1. reaction Mo(C6H6)* → Mo(cyclo[CCHCHCHCHCH])* + H* on Si-terminated Mo3Si(110) precovered with 17.7 Si per nm², supercell area of 1.35 nm²: harmonic transition-state theory on RPBE//rev-vdW-DF2 (remark: the barrier may be far too high, as the path may not begin at the reactant's lowest pose; the surface itself rearranges; the search may have missed a lower arrangement of the layer; the barrier may be too low, as DFT didn't follow the whole path) log10 of the rate constant of the forward reaction in s⁻¹ at 200 °C 0.7, log10 of the rate constant of the forward reaction in s⁻¹ at 300 °C 3.0, log10 of the rate constant of the forward reaction in s⁻¹ at 400 °C 4.7
2. reaction Ir(EtCp)(cod)* → Ir(EtCp)* + cod* on Ir(211) precovered with 7.7 O per nm², 1.82 nm² cell, cod: 1,5-cyclooctadiene: harmonic transition-state theory on RPBE//rev-vdW-DF2 (remark: may be too fast, as any rise to the separated fragments isn't counted) log10 of the rate constant of the forward reaction in s⁻¹ at 200 °C -3.6, log10 of the rate constant of the forward reaction in s⁻¹ at 300 °C -0.5, log10 of the rate constant of the forward reaction in s⁻¹ at 400 °C 1.6
3. HCOOH(ads) → COOH(ads) + H(ads) on Mo(321) at an I precoverage of 5.4 nm⁻², supercell area of 1.11 nm²: harmonic transition-state theory on rev-vdW-DF2 (remark: this method missed its lab check on clean surfaces' barriers; the layer rearranges into a higher form than its reference, and a lower one may exist; no saddle, as the path falls straight to the products) log10 of the rate constant of the forward reaction in s⁻¹ at 200 °C 11.3, log10 of the rate constant of the forward reaction in s⁻¹ at 300 °C 11.6, log10 of the rate constant of the forward reaction in s⁻¹ at 400 °C 11.8, log10 of the reverse rate constant in s⁻¹ at 300 °C, per site at unit coverages 5.8
4. reaction Cu(cod)* → Cu* + cod* on Al/Cu-terminated η2-CuAl(001) (axes b < c < a), cod: 1,5-cyclooctadiene: harmonic transition-state theory on RPBE//rev-vdW-DF2 log10 of the rate constant of the forward reaction in s⁻¹ at 200 °C 7.2, log10 of the rate constant of the forward reaction in s⁻¹ at 300 °C 8.2, log10 of the rate constant of the forward reaction in s⁻¹ at 400 °C 8.9, log10 of the reverse rate constant in s⁻¹ at 300 °C, per site at unit coverages 6.8
5. the reaction Ru(C2H5)Cp(CO)2* → Ru(C2H5)(CO)2* + (Cp)* on Ru(0001) precovered with 5.0 O per nm², 1.59 nm² cell: harmonic transition-state theory on rev-vdW-DF2 (remark: this method missed its lab check on clean surfaces' barriers; the barrier may be too high, as the path starts above the reactants' lowest state; DFT didn't follow the whole path; may be too fast, as any rise to the separated fragments isn't counted) log10 of the rate constant of the forward reaction in s⁻¹ at 200 °C 1.8, log10 of the rate constant of the forward reaction in s⁻¹ at 300 °C 3.7, log10 of the rate constant of the forward reaction in s⁻¹ at 400 °C 5.0, log10(reaction probability per collision from the gas) at 300 °C, site blocking by the layer ignored 0.0
6. elementary step *SiHCl₃ → *SiCl₃ + *H on Si-terminated C54-TiSi₂(111) in the presence of 8.8 preadsorbed CH₃ per nm², supercell area of 1.36 nm²: harmonic transition-state theory on r2SCAN+rVV10//rev-vdW-DF2 (remark: the same calculation in rev-vdW-DF2 missed its lab check on clean surfaces' barriers; the surface itself rearranges; the barrier may be too high, as the path starts above the reactants' lowest state; the layer rearranges into a higher form than its reference, and a lower one may exist; may include a further rebuilding of the surface; a lower path, on which other bonds change too, may exist; the barrier may be too low, as DFT didn't follow the whole path; may be too fast, as any rise to the separated fragments isn't counted) log10 of the rate constant of the forward reaction in s⁻¹ at 200 °C -5.5, log10 of the rate constant of the forward reaction in s⁻¹ at 300 °C -2.3, log10 of the rate constant of the forward reaction in s⁻¹ at 400 °C 0.0
7. reaction Al(N(CH3)2)2(iPr-amd)* → Al(N(CH3)2)(iPr-amd)* + N(CH3)2* on Al-terminated NiAl(100), iPr-amd: N,N'-diisopropylacetamidinate: harmonic transition-state theory on RPBE//rev-vdW-DF2 log10 of the rate constant of the forward reaction in s⁻¹ at 200 °C 13.0, log10 of the rate constant of the forward reaction in s⁻¹ at 300 °C 13.1, log10 of the rate constant of the forward reaction in s⁻¹ at 400 °C 13.1, log10 of the reverse rate constant in s⁻¹ at 300 °C, per site at unit coverages 3.7, log10 of the reactive sticking coefficient at 300 °C -11.3
8. *Al(CH₃)₂Cl₂ → *Al(CH₃)Cl₂ + *CH₃ on the Al-terminated (101̄1) facet of Ni₂Al₃: harmonic transition-state theory on optB88-vdW//rev-vdW-DF2 (remark: the same calculation in rev-vdW-DF2 missed its lab check on barriers) log10 of the rate constant of the forward reaction in s⁻¹ at 200 °C 6.9, log10 of the rate constant of the forward reaction in s⁻¹ at 300 °C 7.7, log10 of the rate constant of the forward reaction in s⁻¹ at 400 °C 8.3, log10 of the reverse rate constant in s⁻¹ at 300 °C, per site at unit coverages 1.3
9. H loss from BH₂N(C(CH₃)(NCH₃))(CH₃)* to give BHN(C(CH₃)(NCH₃))(CH₃)* + H* on the Rh(111) facet: harmonic transition-state theory on RPBE//rev-vdW-DF2 (remark: a lower, chelated state may have been missed) log10 of the rate constant of the forward reaction in s⁻¹ at 200 °C 12.1, log10 of the rate constant of the forward reaction in s⁻¹ at 300 °C 12.2, log10 of the rate constant of the forward reaction in s⁻¹ at 400 °C 12.3
10. formation of Al(Cp)* and N(CH₃)₂* from Al(N(CH₃)₂)(Cp)* over the mixed Al/Ru-terminated (110) facet of RuAl: harmonic transition-state theory on rev-vdW-DF2 (remark: this method missed its lab check on barriers; an adsorbate's ring lies on the surface, and has nearly left its metal; the saddle has no imaginary mode on a rigid slab; a much lower path may exist) log10 of the rate constant of the forward reaction in s⁻¹ at 200 °C 2.2, log10 of the rate constant of the forward reaction in s⁻¹ at 300 °C 4.2, log10 of the rate constant of the forward reaction in s⁻¹ at 400 °C 5.5, log10 of the reverse rate constant in s⁻¹ at 300 °C, per site at unit coverages 8.7
11. Pt(CH₃)(CO)* dissociation into Pt(CO)* and CH₃* on Pt(111): harmonic transition-state theory on optB88-vdW//rev-vdW-DF2 (remark: the same calculation in rev-vdW-DF2 missed its lab check on barriers) log10 of the rate constant of the forward reaction in s⁻¹ at 200 °C 7.6, log10 of the rate constant of the forward reaction in s⁻¹ at 300 °C 8.4, log10 of the rate constant of the forward reaction in s⁻¹ at 400 °C 9.0, log10 of the reverse rate constant in s⁻¹ at 300 °C, per site at unit coverages 7.1
12. reaction Ni(EtCp)* + H* → Ni* + EtCpH* on Ni/Si-terminated NiSi(010) (axes b < a < c), EtCpH: 1-ethylcyclopentadiene: harmonic transition-state theory on RPBE//rev-vdW-DF2 (remark: the surface itself rearranges; only an estimate, as no saddle converged) log10 of the forward reaction rate per site in s⁻¹ at unit coverages and 200 °C -5.5, log10 of the forward reaction rate per site in s⁻¹ at unit coverages and 300 °C -2.0, log10 of the forward reaction rate per site in s⁻¹ at unit coverages and 400 °C 0.4, log10 of the reverse rate constant in s⁻¹ at 300 °C, per site at unit coverages -2.8